compound	case	functional	remark	result
β-Si<sub>3</sub>N<sub>4</sub>(0001) surface with NH<sub>2</sub> and NH densities of 6.0 and 6.0 per nm², after 1.3 HF per nm² were adsorbed	1.50 nm² cell	r2SCAN+rVV10	-	mean net atomic charge (Bader) of added F with 1 Si neighbours -0.89 e; mean length of the F-Si bonds formed by added F with Si coordination number 1 1.612 Å
a rearranged form of amorphous SiO2 with free OH, after adsorbing 0.7 HF per nm²	1.45 nm² cell	r2SCAN+rVV10	a rebuilt layer, which a real surface needn't reach; one patch of a glass that a learned potential made	mean net atomic charge (Bader) of added H with 1 O neighbours 0.62 e; mean length of the H-O bonds formed by added H with O coordination number 1 0.968 Å
HF-covered hydroxylated monoclinic HfO<sub>2</sub>(-111) (terminal OH 2.3 nm⁻², bridging OH 2.3 nm⁻², HF 0.8 nm⁻²)	1.31 nm² cell	r2SCAN+rVV10	-	mean net atomic charge (Bader) of added H with 1 O neighbours 0.65 e; mean length of the H-O bonds formed by added H with O coordination number 1 1.019 Å
Cl/InP(110) with 5.4 Cl atoms nm⁻² adsorbed on the originally clean surface	1.47 nm² cell	r2SCAN+rVV10	a rebuilt layer, which a real surface needn't reach	mean net atomic charge (Bader) of added Cl with 1 In neighbours -0.58 e; mean length of the Cl-In bonds formed by added Cl with In coordination number 1 2.344 Å
initially bare m-ZrO<sub>2</sub>(-111) after substitution of 3.0 O/nm² by 2 F per O removed	1.33 nm² cell	r2SCAN+rVV10	-	mean net atomic charge (Bader) of added F with 2 Zr neighbours -0.77 e; mean length of the F-Zr bonds formed by added F with Zr coordination number 2 2.194 Å
AlN(10-10), with one F on each top Al and one H on each top N, after adsorbing 6.5 HF per nm²	0.93 nm² cell	r2SCAN+rVV10	a rebuilt layer, which a real surface needn't reach	mean net atomic charge (Bader) of added H with 1 N neighbours 0.42 e; mean length of the H-N bonds formed by added H with N coordination number 1 1.021 Å
Si(111), with one H on each top Si atom, after adsorbing 3.5 HF per nm²	1.15 nm² cell	r2SCAN+rVV10	a rebuilt layer, which a real surface needn't reach	mean net atomic charge (Bader) of added F with 1 Si neighbours -0.87 e; mean length of the F-Si bonds formed by added F with Si coordination number 1 1.587 Å
anatase TiO<sub>2</sub>(101) with 1.7 HF per nm² adsorbed on the clean surface	1.16 nm² cell	r2SCAN+rVV10	-	mean net atomic charge (Bader) of added F with 1 Ti neighbours -0.64 e; mean length of the F-Ti bonds formed by added F with Ti coordination number 1 1.790 Å
O/Cu(111) with 9.1 O atoms nm⁻² adsorbed on the originally clean surface	0.66 nm² cell	r2SCAN+rVV10	a rebuilt layer, which a real surface needn't reach	average Bader charge of added O bonded to 4 Cu, at least one of which lies more than 0.6 Å above it -1.11 e; average O-Cu bond length for added O bonded to 4 Cu (at least one of them more than 0.6 Å above the O) 1.925 Å
α-Al<sub>2</sub>O<sub>3</sub>(0001) following HBr adsorption on the bare surface to θ = 0.7 nm⁻²	1.37 nm² cell	r2SCAN+rVV10	-	mean net atomic charge (Bader) of added H with 1 O neighbours 0.62 e; mean length of the H-O bonds formed by added H with O coordination number 1 0.970 Å
F/RuAl(110) with 12.0 F atoms nm⁻² adsorbed on the originally clean surface	1.00 nm² cell	r2SCAN+rVV10	a rebuilt layer, which a real surface needn't reach; r2SCAN+rVV10's magnetism here may be an artefact	mean net atomic charge (Bader) of added F with 2 Al neighbours -0.93 e; mean length of the F-Al bonds formed by added F with Al coordination number 2 1.850 Å
fluorinated bixbyite In2O3(111), with 3.4 bridging F per nm², after adsorbing 4.5 HF per nm²	1.78 nm² cell	r2SCAN+rVV10	a rebuilt layer, which a real surface needn't reach	mean net atomic charge (Bader) of added H with 1 O neighbours 0.64 e; mean length of the H-O bonds formed by added H with O coordination number 1 0.983 Å
Si<sub>0.5</sub>Ge<sub>0.5</sub>(100)-(2×1), with one H on each dimer atom, after replacing 1.6 H per nm² by I	1.23 nm² cell	r2SCAN+rVV10	one random arrangement of the alloy	mean net atomic charge (Bader) of added I with 1 Ge neighbours -0.36 e; mean length of the I-Ge bonds formed by added I with Ge coordination number 1 2.554 Å